Relaxed structures from a DFT study of an adlayer of atomic H on Al-terminated D023-ZrAl3(110)

They can include metastable forms and reference structures, such as a clean host or a free molecule. Learned potentials proposed many of the starting structures, and made any amorphous part.

A slab (Al66H9Zr18), relaxed in rev-vdW-DF2 with the first 48 atoms held:
93
Lattice="12.1265 0 0 -0.2084 12.1247 0 0 0 25" pbc="T T F"
Al 6.063 0 6
Al 0.993 1.01 6
Al 8.05 2.021 6
Al 2.979 3.031 6
Al 10.036 4.042 6
Al 4.966 5.052 6
Al -0.104 6.062 6
Al 6.952 7.073 6
Al 1.882 8.083 6
Al 8.938 9.094 6
Al 3.869 10.104 6
Al 10.925 11.114 6
Al 3.529 0.505 7.417
Zr 10.662 1.439 7.417
Zr 5.437 2.602 7.417
Al 0.444 3.537 7.417
Al 7.502 4.546 7.417
Zr 2.508 5.481 7.417
Zr 9.41 6.644 7.417
Al 4.416 7.579 7.417
Al 11.474 8.588 7.417
Zr 6.481 9.523 7.417
Zr 1.256 10.685 7.417
Al 8.389 11.62 7.417
Al 6.063 0 8.834
Al 0.993 1.01 8.834
Al 8.05 2.021 8.834
Al 2.979 3.031 8.834
Al 10.036 4.042 8.834
Al 4.966 5.052 8.834
Al -0.104 6.062 8.834
Al 6.952 7.073 8.834
Al 1.882 8.083 8.834
Al 8.938 9.094 8.834
Al 3.869 10.104 8.834
Al 10.925 11.114 8.834
Zr 3.451 0.581 10.25
Al 10.584 1.516 10.25
Al 5.515 2.525 10.25
Zr 0.522 3.46 10.25
Zr 7.423 4.623 10.25
Al 2.43 5.558 10.25
Al 9.488 6.567 10.25
Zr 4.495 7.502 10.25
Zr 11.396 8.665 10.25
Al 6.403 9.599 10.25
Al 1.334 10.608 10.25
Zr 8.467 11.543 10.25
Al 8.047 2.014 11.613
Al 10.036 4.042 11.611
Al -0.104 6.06 11.608
Al 1.892 8.084 11.614
Al 3.873 10.116 11.59
Al 5.841 12.119 11.587
Al 1.006 1.018 11.69
Al 2.969 3.014 11.694
Al 4.976 5.062 11.687
Al 6.944 7.072 11.691
Al 8.944 9.108 11.742
Al 10.914 11.104 11.729
Zr 10.666 1.453 13.111
Zr 5.438 2.605 13.134
Zr 2.503 5.471 13.121
Zr 9.418 6.634 13.113
Zr 1.261 10.675 13.123
Al 3.558 0.471 13.193
Al 0.445 3.533 13.195
Al 7.508 4.552 13.192
Al 4.424 7.541 13.179
Al 11.488 8.564 13.233
Zr 6.443 9.558 13.162
Al 8.412 11.636 13.22
Al 6.186 0.131 14.246
Al 3.741 9.972 14.248
Al 8.105 2.071 14.309
Al 10.05 4.053 14.308
Al 12.011 6.045 14.305
Al 1.839 8.025 14.311
Al 1.034 1.045 14.457
Al 2.926 2.977 14.467
Al 5.022 5.106 14.468
Al 6.915 7.024 14.458
Al 9.023 9.164 14.54
Al 10.852 11.037 14.537
H 5.442 10.543 14.78
H 11.347 0.802 14.938
H 8.744 7.298 14.941
H 7.158 8.859 14.949
H 0.582 11.333 14.945
H 4.78 3.259 14.961
H 3.161 4.82 14.955
H 1.989 1.985 15.671
H 5.974 6.072 15.689

A slab (Al66H12Zr18), relaxed in rev-vdW-DF2 with the first 48 atoms held:
96
Lattice="12.1265 0 0 -0.2084 12.1247 0 0 0 25" pbc="T T F"
Al 6.063 0 6
Al 0.993 1.01 6
Al 8.05 2.021 6
Al 2.979 3.031 6
Al 10.036 4.042 6
Al 4.966 5.052 6
Al -0.104 6.062 6
Al 6.952 7.073 6
Al 1.882 8.083 6
Al 8.938 9.094 6
Al 3.869 10.104 6
Al 10.925 11.114 6
Al 3.529 0.505 7.417
Zr 10.662 1.439 7.417
Zr 5.437 2.602 7.417
Al 0.444 3.537 7.417
Al 7.502 4.546 7.417
Zr 2.508 5.481 7.417
Zr 9.41 6.644 7.417
Al 4.416 7.579 7.417
Al 11.474 8.588 7.417
Zr 6.481 9.523 7.417
Zr 1.256 10.685 7.417
Al 8.389 11.62 7.417
Al 6.063 0 8.834
Al 0.993 1.01 8.834
Al 8.05 2.021 8.834
Al 2.979 3.031 8.834
Al 10.036 4.042 8.834
Al 4.966 5.052 8.834
Al -0.104 6.062 8.834
Al 6.952 7.073 8.834
Al 1.882 8.083 8.834
Al 8.938 9.094 8.834
Al 3.869 10.104 8.834
Al 10.925 11.114 8.834
Zr 3.451 0.581 10.25
Al 10.584 1.516 10.25
Al 5.515 2.525 10.25
Zr 0.522 3.46 10.25
Zr 7.423 4.623 10.25
Al 2.43 5.558 10.25
Al 9.488 6.567 10.25
Zr 4.495 7.502 10.25
Zr 11.396 8.665 10.25
Al 6.403 9.599 10.25
Al 1.334 10.608 10.25
Zr 8.467 11.543 10.25
Al 12.02 6.057 11.581
Al 1.88 8.081 11.596
Al 3.872 10.085 11.6
Al 5.838 12.115 11.57
Al 0.978 0.998 11.656
Al 8.043 2.021 11.651
Al 10.05 4.04 11.673
Al 5 5.057 11.711
Al 6.944 7.054 11.704
Al 8.965 9.133 11.742
Al 10.907 11.105 11.668
Al 2.95 3.018 11.763
Zr 10.627 1.448 13.093
Zr 5.44 2.589 13.081
Zr 2.546 5.509 13.115
Zr 9.462 6.636 13.099
Zr 6.505 9.527 13.123
Zr 1.248 10.685 13.092
Al 7.584 4.483 13.224
Al 11.482 8.621 13.159
Al 8.313 11.692 13.177
Al 3.477 0.555 13.316
Al 0.438 3.588 13.308
Al 4.51 7.562 13.252
Al 0.029 6.196 14.222
Al 5.763 12.097 14.23
Al 1.95 8.127 14.275
Al 3.869 10.104 14.273
Al 0.995 1.081 14.389
Al 10.826 11.076 14.412
H 9.622 2.307 14.533
Al 5.061 5.072 14.457
Al 7.031 6.92 14.517
Al 7.837 1.946 14.625
Al 10.097 4.081 14.563
Al 8.969 8.976 14.59
Al 2.941 2.988 14.743
H 10.46 6.017 14.765
H 11.283 0.771 14.891
H 4.985 3.332 14.908
H 3.314 4.989 14.913
H 7.412 9.648 14.947
H 0.499 11.295 14.899
H 9.919 10.116 15.621
H 6.002 5.961 15.67
H 7.965 2.032 16.223
H 10.153 4.051 16.158
H 2.916 2.947 16.347

A slab (Al66H12Zr18), relaxed in rev-vdW-DF2 with the first 48 atoms held:
96
Lattice="12.1265 0 0 -0.2084 12.1247 0 0 0 25" pbc="T T F"
Al 6.063 0 6
Al 0.993 1.01 6
Al 8.05 2.021 6
Al 2.979 3.031 6
Al 10.036 4.042 6
Al 4.966 5.052 6
Al -0.104 6.062 6
Al 6.952 7.073 6
Al 1.882 8.083 6
Al 8.938 9.094 6
Al 3.869 10.104 6
Al 10.925 11.114 6
Al 3.529 0.505 7.417
Zr 10.662 1.439 7.417
Zr 5.437 2.602 7.417
Al 0.444 3.537 7.417
Al 7.502 4.546 7.417
Zr 2.508 5.481 7.417
Zr 9.41 6.644 7.417
Al 4.416 7.579 7.417
Al 11.474 8.588 7.417
Zr 6.481 9.523 7.417
Zr 1.256 10.685 7.417
Al 8.389 11.62 7.417
Al 6.063 0 8.834
Al 0.993 1.01 8.834
Al 8.05 2.021 8.834
Al 2.979 3.031 8.834
Al 10.036 4.042 8.834
Al 4.966 5.052 8.834
Al -0.104 6.062 8.834
Al 6.952 7.073 8.834
Al 1.882 8.083 8.834
Al 8.938 9.094 8.834
Al 3.869 10.104 8.834
Al 10.925 11.114 8.834
Zr 3.451 0.581 10.25
Al 10.584 1.516 10.25
Al 5.515 2.525 10.25
Zr 0.522 3.46 10.25
Zr 7.423 4.623 10.25
Al 2.43 5.558 10.25
Al 9.488 6.567 10.25
Zr 4.495 7.502 10.25
Zr 11.396 8.665 10.25
Al 6.403 9.599 10.25
Al 1.334 10.608 10.25
Zr 8.467 11.543 10.25
Al 6.057 0.003 11.6
Al 8.047 2.022 11.591
Al 10.029 4.043 11.59
Al 12.021 6.062 11.58
Al 3.866 10.089 11.565
Al 0.979 0.994 11.655
Al 2.969 3.026 11.741
Al 4.973 5.077 11.702
Al 6.934 7.062 11.691
Al 1.881 8.076 11.666
Al 8.955 9.099 11.739
Al 10.914 11.086 11.747
Zr 10.656 1.462 13.066
Zr 5.464 2.636 13.101
Zr 2.498 5.494 13.083
Zr 9.402 6.62 13.079
Zr 6.466 9.525 13.09
Zr 1.331 10.669 13.099
Al 7.522 4.535 13.166
Al 4.336 7.647 13.169
Al 3.543 0.607 13.275
Al 0.481 3.529 13.279
Al 8.477 11.544 13.344
Al 11.446 8.62 13.359
Al 11.98 6.013 14.242
Al 3.999 10.27 14.2
Al 6.133 0.061 14.275
Al 1.055 1.074 14.338
Al 8.082 2.016 14.273
Al 10.04 4.029 14.266
Al 4.983 5.126 14.438
Al 6.888 7.016 14.414
Al 1.799 7.941 14.599
H 2.336 9.827 14.648
Al 2.926 3.008 14.733
Al 8.932 9.069 14.729
Al 10.97 11.126 14.725
H 11.424 0.898 14.848
H 4.958 3.403 14.917
H 3.25 5.038 14.913
H 8.629 7.117 14.892
H 6.969 8.752 14.899
H 0.728 11.441 14.858
H 5.931 6.096 15.611
H 2.066 8.054 16.179
H 2.888 2.953 16.335
H 9 9.14 16.321
H 10.874 11.034 16.314

A slab (Al66H12Zr18), relaxed in rev-vdW-DF2 with the first 48 atoms held:
96
Lattice="12.1265 0 0 -0.2084 12.1247 0 0 0 25" pbc="T T F"
Al 6.063 0 6
Al 0.993 1.01 6
Al 8.05 2.021 6
Al 2.979 3.031 6
Al 10.036 4.042 6
Al 4.966 5.052 6
Al -0.104 6.062 6
Al 6.952 7.073 6
Al 1.882 8.083 6
Al 8.938 9.094 6
Al 3.869 10.104 6
Al 10.925 11.114 6
Al 3.529 0.505 7.417
Zr 10.662 1.439 7.417
Zr 5.437 2.602 7.417
Al 0.444 3.537 7.417
Al 7.502 4.546 7.417
Zr 2.508 5.481 7.417
Zr 9.41 6.644 7.417
Al 4.416 7.579 7.417
Al 11.474 8.588 7.417
Zr 6.481 9.523 7.417
Zr 1.256 10.685 7.417
Al 8.389 11.62 7.417
Al 6.063 0 8.834
Al 0.993 1.01 8.834
Al 8.05 2.021 8.834
Al 2.979 3.031 8.834
Al 10.036 4.042 8.834
Al 4.966 5.052 8.834
Al -0.104 6.062 8.834
Al 6.952 7.073 8.834
Al 1.882 8.083 8.834
Al 8.938 9.094 8.834
Al 3.869 10.104 8.834
Al 10.925 11.114 8.834
Zr 3.451 0.581 10.25
Al 10.584 1.516 10.25
Al 5.515 2.525 10.25
Zr 0.522 3.46 10.25
Zr 7.423 4.623 10.25
Al 2.43 5.558 10.25
Al 9.488 6.567 10.25
Zr 4.495 7.502 10.25
Zr 11.396 8.665 10.25
Al 6.403 9.599 10.25
Al 1.334 10.608 10.25
Zr 8.467 11.543 10.25
Al 8.057 2.024 11.576
Al -0.099 6.066 11.593
Al 1.897 8.088 11.603
Al 3.883 10.113 11.585
Al 5.848 12.121 11.584
Al 0.965 0.993 11.663
Al 10.029 4.056 11.678
Al 4.978 5.059 11.696
Al 6.94 7.053 11.699
Al 8.944 9.104 11.683
Al 10.903 11.101 11.679
Al 2.95 3.004 11.772
Zr 10.611 1.464 13.133
Zr 5.457 2.611 13.123
Zr 2.513 5.496 13.101
Zr 9.432 6.665 13.096
Zr 1.258 10.673 13.095
Al 7.575 4.518 13.182
Al 4.427 7.552 13.163
Al 11.474 8.609 13.174
Zr 6.46 9.529 13.167
Al 8.408 11.579 13.161
Al 3.528 0.522 13.316
Al 0.43 3.578 13.348
Al 6.096 0.068 14.233
Al 7.97 1.946 14.22
Al 3.747 10.007 14.237
Al -0.07 6.127 14.268
Al 1.863 8.051 14.293
Al 1.03 1.081 14.391
Al 5.021 5.111 14.441
Al 10.881 11.068 14.442
Al 6.939 6.99 14.458
Al 9.012 9.138 14.461
Al 10.1 4.216 14.61
H 9.624 2.266 14.717
Al 2.918 2.998 14.776
H 5.476 10.473 14.799
H 11.302 0.753 14.907
H 4.951 3.381 14.921
H 3.273 4.988 14.909
H 8.78 7.269 14.946
H 0.552 11.315 14.905
H 7.12 8.797 14.961
H 5.996 6.037 15.655
H 9.951 10.107 15.677
H 9.843 4.082 16.193
H 2.946 2.984 16.382

A slab (Al66H12Zr18), relaxed in rev-vdW-DF2 with the first 48 atoms held:
96
Lattice="12.1265 0 0 -0.2084 12.1247 0 0 0 25" pbc="T T F"
Al 6.063 0 6
Al 0.993 1.01 6
Al 8.05 2.021 6
Al 2.979 3.031 6
Al 10.036 4.042 6
Al 4.966 5.052 6
Al -0.104 6.062 6
Al 6.952 7.073 6
Al 1.882 8.083 6
Al 8.938 9.094 6
Al 3.869 10.104 6
Al 10.925 11.114 6
Al 3.529 0.505 7.417
Zr 10.662 1.439 7.417
Zr 5.437 2.602 7.417
Al 0.444 3.537 7.417
Al 7.502 4.546 7.417
Zr 2.508 5.481 7.417
Zr 9.41 6.644 7.417
Al 4.416 7.579 7.417
Al 11.474 8.588 7.417
Zr 6.481 9.523 7.417
Zr 1.256 10.685 7.417
Al 8.389 11.62 7.417
Al 6.063 0 8.834
Al 0.993 1.01 8.834
Al 8.05 2.021 8.834
Al 2.979 3.031 8.834
Al 10.036 4.042 8.834
Al 4.966 5.052 8.834
Al -0.104 6.062 8.834
Al 6.952 7.073 8.834
Al 1.882 8.083 8.834
Al 8.938 9.094 8.834
Al 3.869 10.104 8.834
Al 10.925 11.114 8.834
Zr 3.451 0.581 10.25
Al 10.584 1.516 10.25
Al 5.515 2.525 10.25
Zr 0.522 3.46 10.25
Zr 7.423 4.623 10.25
Al 2.43 5.558 10.25
Al 9.488 6.567 10.25
Zr 4.495 7.502 10.25
Zr 11.396 8.665 10.25
Al 6.403 9.599 10.25
Al 1.334 10.608 10.25
Zr 8.467 11.543 10.25
Al 8.046 2.018 11.568
Al -0.098 6.082 11.587
Al 1.904 8.091 11.567
Al 3.87 10.087 11.57
Al 5.846 12.121 11.603
Al 0.971 0.99 11.658
Al 10.038 4.05 11.659
Al 4.979 5.067 11.702
Al 6.937 7.053 11.694
Al 8.941 9.093 11.717
Al 10.915 11.098 11.735
Al 2.96 3.016 11.755
Zr 10.642 1.458 13.053
Zr 5.465 2.615 13.093
Zr 2.509 5.505 13.104
Zr 9.402 6.635 13.066
Zr 6.468 9.51 13.094
Zr 1.31 10.659 13.116
Al 7.573 4.492 13.185
Al 4.367 7.623 13.157
Al 3.53 0.592 13.287
Al 0.419 3.582 13.301
Al 11.352 8.685 13.334
Al 8.474 11.526 13.336
Al 8.072 1.965 14.24
Al 1.734 7.979 14.205
Al 3.992 10.241 14.212
Al 6.12 0.041 14.276
Al 1.028 1.101 14.339
Al 11.954 6.077 14.255
Al 5.011 5.099 14.433
Al 6.913 6.995 14.414
Al 10.027 4.036 14.55
Al 2.925 2.996 14.741
Al 8.921 9.069 14.741
H 2.292 9.679 14.744
Al 10.933 11.153 14.726
H 11.397 0.929 14.849
H 4.957 3.379 14.91
H 3.27 4.987 14.909
H 8.643 7.089 14.897
H 6.957 8.732 14.905
H 0.704 11.467 14.859
H 5.947 6.066 15.606
H 9.957 4.03 16.162
H 2.91 2.942 16.345
H 8.989 9.129 16.333
H 10.853 11.053 16.316

A slab (Al66H15Zr18), relaxed in rev-vdW-DF2 with the first 48 atoms held:
99
Lattice="12.1265 0 0 -0.2084 12.1247 0 0 0 25" pbc="T T F"
Al 6.063 0 6
Al 0.993 1.01 6
Al 8.05 2.021 6
Al 2.979 3.031 6
Al 10.036 4.042 6
Al 4.966 5.052 6
Al -0.104 6.062 6
Al 6.952 7.073 6
Al 1.882 8.083 6
Al 8.938 9.094 6
Al 3.869 10.104 6
Al 10.925 11.114 6
Al 3.529 0.505 7.417
Zr 10.662 1.439 7.417
Zr 5.437 2.602 7.417
Al 0.444 3.537 7.417
Al 7.502 4.546 7.417
Zr 2.508 5.481 7.417
Zr 9.41 6.644 7.417
Al 4.416 7.579 7.417
Al 11.474 8.588 7.417
Zr 6.481 9.523 7.417
Zr 1.256 10.685 7.417
Al 8.389 11.62 7.417
Al 6.063 0 8.834
Al 0.993 1.01 8.834
Al 8.05 2.021 8.834
Al 2.979 3.031 8.834
Al 10.036 4.042 8.834
Al 4.966 5.052 8.834
Al -0.104 6.062 8.834
Al 6.952 7.073 8.834
Al 1.882 8.083 8.834
Al 8.938 9.094 8.834
Al 3.869 10.104 8.834
Al 10.925 11.114 8.834
Zr 3.451 0.581 10.25
Al 10.584 1.516 10.25
Al 5.515 2.525 10.25
Zr 0.522 3.46 10.25
Zr 7.423 4.623 10.25
Al 2.43 5.558 10.25
Al 9.488 6.567 10.25
Zr 4.495 7.502 10.25
Zr 11.396 8.665 10.25
Al 6.403 9.599 10.25
Al 1.334 10.608 10.25
Zr 8.467 11.543 10.25
Al 0.974 0.994 11.65
Al 10.08 4.036 11.615
Al -0.101 6.058 11.572
Al 1.879 8.092 11.594
Al 3.867 10.11 11.568
Al 5.837 12.123 11.55
Al 8.04 2.016 11.674
Al 2.965 3.016 11.749
Al 4.964 5.056 11.669
Al 6.932 7.035 11.739
Al 10.885 11.1 11.729
Al 8.94 9.079 11.761
Zr 10.634 1.498 13.066
Zr 5.432 2.597 13.09
Al 7.402 4.532 13.096
Zr 2.557 5.515 13.101
Zr 6.418 9.559 13.071
Zr 1.249 10.692 13.07
Al 0.492 3.598 13.219
Zr 9.458 6.532 13.183
Al 4.418 7.588 13.155
Al 3.51 0.533 13.273
Al 11.334 8.725 13.332
Al 8.445 11.565 13.335
Al 6.078 0.039 14.157
H 8.857 4.833 14.151
Al 0.058 6.22 14.186
Al 3.765 10.057 14.203
Al 1.026 1.11 14.338
Al 1.871 8.132 14.269
Al 5.063 5.104 14.436
H 9.627 2.434 14.465
Al 6.838 7.188 14.512
Al 7.878 1.945 14.594
Al 2.941 2.994 14.734
Al 10.434 4.015 14.695
Al 8.785 9.096 14.72
Al 10.898 11.167 14.731
H 11.399 0.958 14.843
H 10.575 6.091 14.841
H 5.504 10.449 14.786
H 0.676 11.468 14.844
H 4.96 3.352 14.903
H 3.318 5.018 14.907
H 8.573 6.984 14.939
H 5.99 6.069 15.63
H 7.995 2.255 16.163
H 2.914 2.972 16.337
H 10.409 4.033 16.283
H 9.075 9.124 16.29
H 10.825 11.114 16.321

A slab (Al66H15Zr18), relaxed in rev-vdW-DF2 with the first 48 atoms held:
99
Lattice="12.1265 0 0 -0.2084 12.1247 0 0 0 25" pbc="T T F"
Al 6.063 0 6
Al 0.993 1.01 6
Al 8.05 2.021 6
Al 2.979 3.031 6
Al 10.036 4.042 6
Al 4.966 5.052 6
Al -0.104 6.062 6
Al 6.952 7.073 6
Al 1.882 8.083 6
Al 8.938 9.094 6
Al 3.869 10.104 6
Al 10.925 11.114 6
Al 3.529 0.505 7.417
Zr 10.662 1.439 7.417
Zr 5.437 2.602 7.417
Al 0.444 3.537 7.417
Al 7.502 4.546 7.417
Zr 2.508 5.481 7.417
Zr 9.41 6.644 7.417
Al 4.416 7.579 7.417
Al 11.474 8.588 7.417
Zr 6.481 9.523 7.417
Zr 1.256 10.685 7.417
Al 8.389 11.62 7.417
Al 6.063 0 8.834
Al 0.993 1.01 8.834
Al 8.05 2.021 8.834
Al 2.979 3.031 8.834
Al 10.036 4.042 8.834
Al 4.966 5.052 8.834
Al -0.104 6.062 8.834
Al 6.952 7.073 8.834
Al 1.882 8.083 8.834
Al 8.938 9.094 8.834
Al 3.869 10.104 8.834
Al 10.925 11.114 8.834
Zr 3.451 0.581 10.25
Al 10.584 1.516 10.25
Al 5.515 2.525 10.25
Zr 0.522 3.46 10.25
Zr 7.423 4.623 10.25
Al 2.43 5.558 10.25
Al 9.488 6.567 10.25
Zr 4.495 7.502 10.25
Zr 11.396 8.665 10.25
Al 6.403 9.599 10.25
Al 1.334 10.608 10.25
Zr 8.467 11.543 10.25
Al 10.08 4.036 11.616
Al -0.097 6.064 11.594
Al 1.887 8.089 11.6
Al 3.873 10.108 11.579
Al 5.834 12.115 11.56
Al 0.967 0.988 11.653
Al 8.041 2.014 11.667
Al 4.969 5.054 11.673
Al 6.944 7.053 11.708
Al 8.942 9.087 11.695
Al 10.885 11.095 11.682
Al 2.959 3.009 11.75
Zr 10.624 1.479 13.092
Zr 5.42 2.582 13.096
Al 7.405 4.518 13.096
Zr 2.555 5.5 13.104
Zr 1.233 10.678 13.088
Al 0.483 3.585 13.239
Zr 9.455 6.566 13.228
Al 4.424 7.575 13.159
Al 11.462 8.615 13.156
Zr 6.452 9.546 13.152
Al 8.369 11.644 13.194
Al 3.484 0.524 13.301
Al 6.027 0.053 14.184
H 8.878 4.839 14.174
Al 0.074 6.171 14.24
Al 3.745 10.047 14.229
Al 1.893 8.1 14.29
Al 1.01 1.098 14.384
Al 5.044 5.073 14.446
Al 9.024 9.165 14.447
Al 10.851 11.113 14.437
H 9.616 2.442 14.471
Al 6.848 7.04 14.472
Al 7.856 1.947 14.598
Al 10.435 4.013 14.722
Al 2.927 2.98 14.761
H 5.473 10.464 14.801
H 11.29 0.809 14.899
H 4.963 3.331 14.919
H 3.309 5.017 14.919
H 10.59 6.115 14.896
H 7.229 8.915 14.934
H 0.503 11.302 14.906
H 8.571 7.097 14.985
H 5.973 6.046 15.67
H 9.931 10.143 15.668
H 8.006 2.186 16.178
H 10.378 4.026 16.312
H 2.939 2.998 16.365

A slab (Al66H15Zr18), relaxed in rev-vdW-DF2 with the first 48 atoms held:
99
Lattice="12.1265 0 0 -0.2084 12.1247 0 0 0 25" pbc="T T F"
Al 6.063 0 6
Al 0.993 1.01 6
Al 8.05 2.021 6
Al 2.979 3.031 6
Al 10.036 4.042 6
Al 4.966 5.052 6
Al -0.104 6.062 6
Al 6.952 7.073 6
Al 1.882 8.083 6
Al 8.938 9.094 6
Al 3.869 10.104 6
Al 10.925 11.114 6
Al 3.529 0.505 7.417
Zr 10.662 1.439 7.417
Zr 5.437 2.602 7.417
Al 0.444 3.537 7.417
Al 7.502 4.546 7.417
Zr 2.508 5.481 7.417
Zr 9.41 6.644 7.417
Al 4.416 7.579 7.417
Al 11.474 8.588 7.417
Zr 6.481 9.523 7.417
Zr 1.256 10.685 7.417
Al 8.389 11.62 7.417
Al 6.063 0 8.834
Al 0.993 1.01 8.834
Al 8.05 2.021 8.834
Al 2.979 3.031 8.834
Al 10.036 4.042 8.834
Al 4.966 5.052 8.834
Al -0.104 6.062 8.834
Al 6.952 7.073 8.834
Al 1.882 8.083 8.834
Al 8.938 9.094 8.834
Al 3.869 10.104 8.834
Al 10.925 11.114 8.834
Zr 3.451 0.581 10.25
Al 10.584 1.516 10.25
Al 5.515 2.525 10.25
Zr 0.522 3.46 10.25
Zr 7.423 4.623 10.25
Al 2.43 5.558 10.25
Al 9.488 6.567 10.25
Zr 4.495 7.502 10.25
Zr 11.396 8.665 10.25
Al 6.403 9.599 10.25
Al 1.334 10.608 10.25
Zr 8.467 11.543 10.25
Al 0.96 0.994 11.64
Al 10.079 4.035 11.619
Al -0.085 6.066 11.603
Al 1.899 8.098 11.601
Al 3.856 10.083 11.602
Al 5.84 12.119 11.592
Al 8.043 2.016 11.673
Al 2.967 3.023 11.738
Al 4.976 5.055 11.676
Al 6.938 7.043 11.69
Al 8.912 9.052 11.662
Al 10.871 11.088 11.75
Zr 1.237 10.721 13.017
Zr 10.63 1.485 13.092
Zr 5.427 2.593 13.088
Al 7.432 4.498 13.101
Zr 2.571 5.521 13.102
Al 4.422 7.606 13.118
Zr 6.451 9.531 13.073
Al 0.491 3.597 13.231
Zr 9.466 6.559 13.194
Al 3.485 0.552 13.286
Al 11.468 8.671 13.275
Al 8.368 11.643 13.331
H 8.869 4.867 14.203
Al 0.097 6.201 14.245
Al 1.019 1.08 14.346
Al 1.943 8.167 14.334
Al 3.857 10.109 14.337
Al 5.771 12.08 14.259
Al 5.046 5.077 14.445
Al 6.866 7.076 14.434
Al 8.986 9.158 14.378
H 9.593 2.418 14.48
Al 7.823 1.908 14.624
Al 2.928 2.977 14.728
Al 10.42 3.996 14.712
Al 10.877 11.11 14.733
H 0.718 11.432 14.842
H 11.398 0.934 14.869
H 4.944 3.326 14.916
H 3.321 5.05 14.924
H 10.611 6.085 14.867
H 8.618 7.197 14.936
H 7.144 8.876 14.884
H 3.036 8.998 15.527
H 5.992 6.083 15.627
H 7.968 2.212 16.193
H 2.882 2.985 16.332
H 10.386 4.029 16.302
H 10.86 11.041 16.335

A slab (Al66H18Zr18), relaxed in rev-vdW-DF2 with the first 48 atoms held:
102
Lattice="12.1265 0 0 -0.2084 12.1247 0 0 0 25" pbc="T T F"
Al 6.063 0 6
Al 0.993 1.01 6
Al 8.05 2.021 6
Al 2.979 3.031 6
Al 10.036 4.042 6
Al 4.966 5.052 6
Al -0.104 6.062 6
Al 6.952 7.073 6
Al 1.882 8.083 6
Al 8.938 9.094 6
Al 3.869 10.104 6
Al 10.925 11.114 6
Al 3.529 0.505 7.417
Zr 10.662 1.439 7.417
Zr 5.437 2.602 7.417
Al 0.444 3.537 7.417
Al 7.502 4.546 7.417
Zr 2.508 5.481 7.417
Zr 9.41 6.644 7.417
Al 4.416 7.579 7.417
Al 11.474 8.588 7.417
Zr 6.481 9.523 7.417
Zr 1.256 10.685 7.417
Al 8.389 11.62 7.417
Al 6.063 0 8.834
Al 0.993 1.01 8.834
Al 8.05 2.021 8.834
Al 2.979 3.031 8.834
Al 10.036 4.042 8.834
Al 4.966 5.052 8.834
Al -0.104 6.062 8.834
Al 6.952 7.073 8.834
Al 1.882 8.083 8.834
Al 8.938 9.094 8.834
Al 3.869 10.104 8.834
Al 10.925 11.114 8.834
Zr 3.451 0.581 10.25
Al 10.584 1.516 10.25
Al 5.515 2.525 10.25
Zr 0.522 3.46 10.25
Zr 7.423 4.623 10.25
Al 2.43 5.558 10.25
Al 9.488 6.567 10.25
Zr 4.495 7.502 10.25
Zr 11.396 8.665 10.25
Al 6.403 9.599 10.25
Al 1.334 10.608 10.25
Zr 8.467 11.543 10.25
Al 5.857 12.12 11.522
Al 0.973 0.996 11.641
Al 8.051 2 11.643
Al 10.05 4.048 11.605
Al 12.02 6.057 11.615
Al 1.887 8.105 11.561
Al 4.946 5.03 11.65
Al 8.958 9.102 11.694
Al 3.872 10.11 11.679
Al 10.887 11.095 11.682
Al 2.949 2.998 11.759
Al 6.941 7.045 11.759
Zr 2.529 5.53 13.04
Zr 10.661 1.509 13.08
Zr 5.457 2.573 13.14
Zr 9.423 6.601 13.101
Al 11.445 8.587 13.136
Zr 6.511 9.572 13.13
Zr 1.228 10.658 13.097
Al 0.444 3.652 13.232
Al 7.452 4.559 13.233
Al 8.383 11.702 13.15
Al 3.493 0.488 13.279
Al 4.439 7.644 13.3
Al 5.826 12.12 14.089
Al 1.873 8.02 14.183
H 9.625 2.699 14.273
H 8.975 5.038 14.315
Al 1.03 1.099 14.369
Al 5.012 5.132 14.362
Al 0.014 6.188 14.374
Al 9.032 9.114 14.426
Al 10.834 11.119 14.416
Al 8.023 1.982 14.537
Al 3.84 10.111 14.562
Al 2.89 3.065 14.732
H 1.934 9.69 14.733
H 6.101 1.608 14.808
H 3.237 4.978 14.835
Al 6.845 7.065 14.75
H 5.79 10.51 14.791
H 11.312 0.834 14.894
H 4.815 3.364 14.861
Al 10.5 4.235 14.946
H 8.995 7.402 14.916
H 7.291 9.006 14.889
H 0.468 11.287 14.88
H 9.925 10.148 15.617
H 11.651 5.579 15.834
H 8.115 1.802 16.12
H 3.844 10.15 16.16
H 2.829 3.006 16.335
H 6.968 6.997 16.346
H 10.066 3.811 16.413
